DFT results

Compound; Space group; System; Theory; Remark; Result
Zr2SSeTe2; P3m1; ε_biax = -1% in the (0001) plane; DFT (LDA); -; calculated energy band gap 0.00 eV
W4NbC5; Amm2; -; DFT-PBEsol; -; bulk modulus B 381 GPa
Mg2CdSe2Te; Cmc21; -3% uniaxial strain along [100]; DFT-r2SCAN; -; "lattice parameter a 12.74 Å; lattice parameter b 7.630 Å; lattice constant c 7.138 Å; mass density 4.274 g/cc; ⟨dNN⟩ 2.618 Å; min. Mg–1NN distance 2.569 Å"
In2SnBi2; C2/m; -1% biaxial strain in the (100) plane; optB86b-vdW; doubtful; electronic density of states near the Fermi level (within about 0.2 eV) 0.466 states/eV per atom
GeSiO4; Cmmm; -; DFT-r2SCAN; -; θD from elastic constants 943.7 K
dhcp Pd; P63/mmc; -; DFT-HSE06; -; lowest zone-centre optic mode frequency (negative when imaginary) 25.39 cm⁻¹
Ge4AsP3; I4mm; pressure: 3 GPa; DFT-PBEsol; -; volume per atom 17.5 A^3/atom
Ca3SrTa2O9; P6_3/m; -; DFT-r2SCAN; -; ΔHf -3.29 eV/atom